DFT results

CGeSi4 in Imm2, orthorhombic by rev-vdW-DF2 -> density of electronic states g(E) within roughly 0.2 eV on either side of the Fermi level 0.060 states/eV per atom
MgAl2H8 in P-3m1, trigonal by PET-MAD-S 1.6+D3(BJ) (machine-learned potential) -> cell volume per atom 12.1 Å3/atom
Mg (311) surface in Fm-3m, cubic, 6.8 Å slab by PET-MAD-S 1.6 (machine-learned potential) -> surface energy 0.83 J/m2; vs observed: Mg (P63/mmc): mean surface energy 0.79 J/m²
Ga2Al2P3As (010) surface in Cm, monoclinic, 3.9 Å slab by r2SCAN+rVV10 (remark: doubtful: it includes the strain energy of another functional's geometry) -> surface energy 0.84 J/m2
TaNbAsP (010) surface in Imm2, orthorhombic, 6.8 Å slab by PBE -> average nearest-neighbor distance 2.522 Å, slab thickness between the outermost nuclei 5.643 Å, minimum distance between any two atoms 2.475 Å
BeTiCTe (11-20) surface in R3m, rhombohedral, 8.4 Å slab by PBEsol (remark: doubtful: the cells may differ in a second way, such as a distortion that only some of them made, so their differences needn't come from the stated change) -> average nearest-neighbor distance 1.997 Å, slab thickness between the outermost nuclei 9.428 Å, minimum distance between any two atoms 1.770 Å
cristobalite-type GeO2 (001) surface in P4_12_12, tetragonal, 9.0 Å slab by r²SCAN -> surface energy 1.69 J/m2
Pd, (111) film, about 9 Å thick, with Co for the outermost Pd by PBE -> density of electronic states g(E) within roughly 0.2 eV on either side of the Fermi level 1.372 states/eV per atom, electron spin polarization in an energy window around EF -78.67 %, max. atomic spin moment ms 2.021 μB
CsICl2 in R-3m, rhombohedral, Se(I), 1/8 substitution by PBE+D3(BJ) -> net μ_spin per cell 1 μB, max. atomic spin moment ms 0.754 μB
SrRu2As2 in I4/mmm, (100) surface, 4.2 Å film by PBEsol -> average nearest-neighbor distance 2.529 Å, slab thickness between the outermost nuclei 2.778 Å, minimum distance between any two atoms 2.361 Å
Cu2Ga2Se3S in I4/mmm, tetragonal by SevenNet-0 (machine-learned potential) -> compression modulus 81 GPa
WN, thin (11-20)-oriented layer, ≈7 Å thick, W → Cr substitution at the outermost W sites by vdW-DF-cx -> work function Φ 4.04 eV
In7PAs6 in R3, rhombohedral, V(As) (q = 0) (site 2 of 2), vs. pure elements, 28 atoms/cell by PBEsol -> E_f 2.49 eV
HfGe5N8 in I-4, neutral N vacancy (next to 2 Ge and 1 Hf), 28-atom cell, from the pure elements by MACE-MPA-0 (machine-learned potential) -> E_f 1.20 eV
GaAl4PAs4 (11-20) surface in R3m, rhombohedral, 4.0 Å slab by PBEsol0 -> calculated min. direct gap 3.395 eV
Hf3TiO8 in C222, orthorhombic by MACE-MPA-0 (machine-learned potential) -> formation energy per atom -3.59 eV/atom